Calculated properties

## Cu3Zn(OH)6Cl2 in R-3m, No. 166
DFT-r2SCAN results
electron effective mass: 17.00 m_e

## ZnGa2Sn2 in P4/mbm
DFT-r2SCAN results
plasma frequency: 7.06 eV
rms Fermi velocity: 10.6 ×10⁵ m/s
resistivity times mean free path: 11.1 ×10⁻¹⁶ Ω m²
lowest plasma frequency: 6.85 eV
highest plasma frequency: 7.47 eV
resistivity times mean free path along best axis: 9.60 ×10⁻¹⁶ Ω m²

## RbIn(SO4)2 in C2/m, No. 12
DFT-r2SCAN results
distance to the next valence band: 0.08 eV

## BaNiN in P42/mmc, No. 131
DFT-HSE06 results
sizes of the largest moments within atomic spheres (Ni): 0.81 μB
sizes of the largest moments within atomic spheres (N): 0.29 μB

## Ti2WSi2 in P4/mbm, No. 127
DFT-r2SCAN results
absorption of a small sphere in water (400 to 700 nm): 12 μm²/μm³
absorption of a small sphere in water (700 to 1350 nm): 5.0 μm²/μm³

## Mg2Pd2Bi in P4/mbm, No. 127
DFT-r2SCAN results
elastic constant (C11): 128 GPa
elastic constant (C12): 70.8 GPa
elastic constant (C13): 67.9 GPa
elastic constant (C33): 107 GPa
elastic constant (C44): 37.8 GPa
elastic constant (C66): 23.7 GPa

## Hf2ZnAs in P21/m
DFT-r2SCAN results
states at Fermi level with spin-orbit coupling: 0.45 per eV per atom

## BaAg5Ga2 in Immm, No. 71
DFT-r2SCAN results
electrons per atom (filled shells, Ga 4p): 2.7
band centre from the Fermi level (filled shells, Ga 4p): -2.38 eV